Simulation summary

hydroxylated m-HfO2(-111) (2.3 terminal OH/nm², 2.3 bridging OH/nm²), HfCl4 adsorbed on a full inhibitor layer of (dimethylamino)trimethylsilane (bound by SiMe3(NMe2) + H* → SiC3H9* + C2H7N; 3.1 per nm²), 1.31 nm² supercell, gas pressure 10 Pa
functional: transition-state theory on ωB97M-V//r²SCAN+rVV10
remark: not checked against measurements; with estimated vibrations
log10 of the equilibrium fractional coverage by the intact molecule, ignoring reactions (250 °C): -9.6

TiN(111), with a full layer of O in the places of the next N, and H on one O in three, carrying the product of O-H* + Ru(tmm)(CO)3 → O-Ru(CO)3(tmm·H)*, reaction Ru(CO)3(tmm·H)* + H2 → RuH(CO)3* + tmm·H2, slab cell with a surface area of 0.93 nm²
functional: optB88-vdW//r²SCAN+rVV10
remark: not checked against measurements; other bonds change too; the precursor's own reaction is doubtful; the reference surface relaxed to a lower form
reaction energy (from the separated reactants to the adsorbed products): -0.50 eV
desorption energy of the gaseous product: 1.58 eV

amorphous SiO2 with 4.1×10¹⁴ OH/cm², reaction [C4H12NSi]* + CoCp(CO)2 → [C4H12NSi]Co(C5H5)(CO)* + CO (CoCp(CO)2 = dicarbonyl(cyclopentadienyl)cobalt) at a full inhibitor layer of bis(dimethylamino)dimethylsilane (bound by SiMe2(NMe2)2 + H* → SiC4H12N* + C2H7N; 2.1 per nm²), less one molecule per cell,, slab cell with a surface area of 1.45 nm²
functional: ωB97M-V//r²SCAN+rVV10
remark: not checked against measurements; its electronic state is in doubt; one patch of a glass that a learned potential made; the reference layer relaxed to a lower form; the slab has a lower form
transition-state energy (relative to the separated reactants): 0.89 eV
activation barrier (from the adsorbed state): 1.61 eV

clean tungsten (110) surface, reaction Mo(cht)(CO)3 → C10H7MoO3* + H* (by C-H scission; Mo(cht)(CO)3 = tricarbonyl(cycloheptatriene)molybdenum) at a full inhibitor layer of pyridine (bound by pyridine → C5H4N* + ½ H2; 4.7 per nm²), slab cell with a surface area of 1.48 nm²
functional: r²SCAN+rVV10
remark: the inhibitors move aside, over an unknown barrier; the reference layer relaxed to a lower form
reacting C-H distance at the transition state: 1.65 Å
reacting H-W distance at the transition state: 2.90 Å
reacting C-W distance at the transition state: 2.47 Å

clean copper (111) surface, reaction C7H5O2* → C7H5O* + O* at a full inhibitor layer of benzoic acid (bound by PhCOOH → C7H5O2* + ½ H2; 5.4 per nm²), slab cell with a surface area of 1.48 nm²
functional: transition-state theory on r²SCAN+rVV10
remark: this method missed its lab check on layers' densities and losses; other bonds change too; the products may lie far above their lowest places; with estimated vibrations
log10 of the reverse rate constant in s⁻¹ (250 °C): 9.6